Formula, Space group, Case, Theory, Remark, Activation energy for net-transport (non-tracer) diffusion of Ti along the c axis at 300 °C [eV], "Base-10 logarithm of the net-transport diffusion coefficient of titanium along [001], as distinct from its tracer value, in cm²/s at 100 °C", "Base-10 logarithm of the net-transport diffusion coefficient of titanium along [001], as distinct from its tracer value, in cm²/s at 300 °C", "Base-10 logarithm of the net-transport diffusion coefficient of titanium along [001], as distinct from its tracer value, in cm²/s at 400 °C"
TiSi2, Fddd, "stoichiometric crystal, with a the shortest axis and c the longest", RPBE + transition-state theory with r2SCAN vibrations, the same calculation in r2SCAN missed its lab check on diffusion in compounds; leaves out a mechanism that could be faster; a lower path may exist, 4.72, -62.4, -40.2, -34.1